HgPd2Se3 (P-3m1)
functional: r²SCAN+rVV10, for the best-conducting or the mean polarisation
remark: above a zero of ε1 at 0.25 eV that is too damped to count
energy of the lowest-lying plasmon mode for the most conducting or the mean polarization: 19.57 eV

monoclinic HgMgP4 (Pc)
functional: r²SCAN+rVV10
computed direct gap Eg^dir: 1.79 eV

cubic MgSc2Tl (Fm-3m)
functional: linear response in PBEsol
electron-phonon interaction constant λ: 0.19

YP2O6F (I212121)
functional: hybrid DFT (HSE06)
computed energy gap: 7.29 eV

tetragonal AuKSe2 (P4/mbm)
functional: r²SCAN+rVV10 with independent particles and r²SCAN+rVV10's gap
high-frequency dielectric constant ε∞ in the independent-particle approximation: 9.06
polarization anisotropy of the absorption onset: 0.01 eV

Ca2Pd2Cd (Immm)
functional: DFT (r2SCAN)
mean interband contribution to Im ε between 800 and 2500 nm: 21.3
average 700–1350 nm optical absorption per particle volume for a small spherical nanoparticle in water: 7.5 μm² per μm³
average 400–700 nm optical absorption per particle volume for a small spherical nanoparticle in water: 30.3 μm² per μm³

Hg2Tl (P6222)
functional: DFT (r2SCAN)
ρ_calc: 12.08 g cm⁻³
formation energy with respect to competing phases: 10 meV/atom
E_coh: 1.02 eV per atom
N(EF): 0.35 per eV per atom

rhombohedral Cu4NaP2 (R-3m)
functional: r²SCAN+rVV10, from the Fermi surface
average unscreened plasma frequency: 4.31 eV